When the (11-20) facet of La2FeAlO6 (space group R-3, no. 148) (8.3 Å slab) is calculated with DFT-PBE (remark: not the ground state), the conduction band minimum below the vacuum level is 4.49 eV.
When the (110) facet of ordered Mg0.5Zn0.5O (space group P4/mmm, no. 123) (6.3 Å slab) is calculated with DFT (LDA), the conduction band minimum below the vacuum level is 3.45 eV.
In the lab, the (110) surface of InP (F-43m) shows an electron affinity of 4.38 eV (single crystal, (110) face, photoelectric threshold minus gap). When the (110) facet of cubic InP (space group F-43m, no. 216) (10.4 Å slab) is calculated with DFT (r2SCAN), the conduction band minimum below the vacuum level is 4.09 eV.
We ran DFT-PBEsol on the (110) facet of Na3Cu2F5 (space group I4/mmm, no. 139) (7.1 Å slab) and found that its conduction band minimum below the vacuum level is 2.68 eV.
When the (010) surface of Ga2AsP (space group Cm) (17.6 Å film) is calculated with HSE06@PBE, the conduction band minimum below the vacuum level is 3.61 eV.
We ran HSE06@PBE on the (11-20) surface of GaAlN2 (space group P3m1) (9.4 Å film) and found that its conduction band minimum below the vacuum level is 3.08 eV.
We ran DFT-PBE on the (11-20) facet of LN-type ZnTiO3 (5.1 Å slab) and found that its conduction band minimum below the vacuum level is 3.93 eV.
We ran DFT (LDA) on an ultrathin sheet of BiSbTe3 (space group C2/m, no. 12) (layer number N = 1) and found that its conduction band minimum below the vacuum level is 4.54 eV.
We ran HSE06@PBE on the (11-20) surface of InAlN2 (space group R3m) (8.3 Å film) and found that its conduction band minimum below the vacuum level is 4.07 eV.
We ran DFT-PBE on the (100) facet of ordered MgSn0.5Si0.5N2 (space group I-4, no. 82) (11.8 Å slab) and found that its conduction band minimum below the vacuum level is 4.77 eV.
We ran DFT (r2SCAN) on the (11-20) facet of Li2TaSbO6 (space group R-3, no. 148) (7.8 Å slab) and found that its conduction band minimum below the vacuum level is 4.70 eV.
When the (001) surface of scheelite-type YAsO4 (space group I41/a) (8.4 Å film) is calculated with DFT-PBEsol, the conduction band minimum below the vacuum level is 3.71 eV.